| Compound | Symmetry | System | Theory | Result |
|---|---|---|---|---|
| CsPt$_{2}$Se$_{3}$ | R$\bar{3}$m | temperature: 300, mass of: Cs, mass: 39.1 | Boltzmann equation in the hybrid HSE06, with Cs's mass set to 39.1 | direction-averaged lattice thermal conductivity κ$_{lat}$ at 300 K from the HSE06 phonon BTE with one element's atomic mass altered 2.70 W/mK; κ$_{L}$ along the highest-κ$_{L}$ direction with one element's mass modified (BTE, HSE06, 300 K) 3.81 W/mK; smallest principal value of the HSE06 BTE lattice thermal conductivity tensor at 300 K with the mass of one element artificially altered 0.48 W/mK; lattice thermal conductivity anisotropy ratio κ$_{max}$/κ$_{min}$ at 300 K (BTE, HSE06, one element's mass changed) 7.95; average κ$_{L}$ without isotope scattering at 300 K (HSE06 BTE, one element's mass modified) 2.78 W/mK; average phonon linewidth-to-frequency ratio at 300 K from the HSE06 Boltzmann transport equation with the mass of one element altered 1.14 % |
| Ta$_{2}$Mo | I4/mmm | - | anisotropic Eliashberg theory in r2SCAN | anisotropic Migdal–Eliashberg critical temperature T$_{c}$ calculated with r²SCAN 4.0 K |
| Cd$_{5}$SeS$_{4}$ | R3m | - | HSE06 | computed min. direct gap 1.71 eV |
| C40 TaSi$_{2}$ | - | - | r2SCAN+rVV10 | magnetic moment per atom 0.00 μ_B/atom |
| La$_{2}$MgMnO$_{6}$(01$\bar{1}$5) | R$\bar{3}$ | - | r2SCAN | surface energy σ 1.59 J/m^2 |
| Hf$_{2}$Sn | Pnma | - | r2SCAN+rVV10 | bulk modulus K 124 GPa |
| antiperovskite Y$_{3}$InC | - | - | r2SCAN | bulk modulus K 83 GPa |
| Ba$_{3}$Sb$_{2}$O | Pbam | - | TASK | excess of the minimum direct energy gap over E$_{g}$ (DFT, TASK functional) 0.08 eV |
| BiIn$_{4}$Te$_{3}$ | I4/mmm | - | the Boltzmann equation for a metal (r2SCAN, scaled by Ziman's formula, with PBEsol's spin-orbit correction) | phonon-limited electrical resistivity at 77 K from the Ziman formula 5.45 μΩ-cm |
| LaPS | Pnma | - | r2SCAN | lattice thermal conductivity along the most conductive direction at 300 K (BTE, r2SCAN) 7.42 W/mK |
| Sc4Pd2In5 | P2/m | (001) surface | r2SCAN | surface energy σ 1.15 J/m^2 |
| RaSr$_{3}$Ti$_{4}$O$_{12}$ | I4mm | - | r2SCANh | computed energy gap including spin-orbit interaction 3.12 eV; density ρ 5.90 g/cm³; formation energy with respect to competing phases 15 meV atom⁻¹ |